First-principles data

strontium zinc oxide (space group R$\bar{3}$m), (10$\bar{1}$0) biaxial strain, ε = -1% by DFT (PBEsol) (remark: without LO-TO splitting) -> maximum zone-center phonon frequency (no LO-TO splitting) 770 cm⁻¹
ScRhNiIn (space group F$\bar{4}$3m) by HISS -> volume 16 A^3/atom